Simulation summary

strontium mercury gallium oxide Sr2HgGa2O6 (R-3m, rhombohedral), on the lattice of Ba2HgGa2O6 by PBEsol → electron effective mass m* 0.20 m_0
GaAl2P2As (Imm2), +3% shear strain between [001] and [100] by PBEsol → mean nearest-neighbor separation 2.373 angstrom, d_min(P–first shell) 2.363 angstrom, maximum distance from P to its first-shell neighbors 2.391 angstrom
cadmium mercury zinc selenide Cd5HgZn2Se8 (P3m1, trigonal), -2% uniaxial strain along [0001] by Stillinger-Weber (force field) → cell volume per atom 26.1 Å³/atom
SnGeO2 (P4/nmm, tetragonal) by LDA → harmonic mean of the directional hole effective masses 2.757 m_0